We ran PBEsol+D3 on a two-dimensional (2D) nanosheet of cadmium iodide (-1.5% biaxial strain in its plane) and found that its ionization potential is 5.90 eV.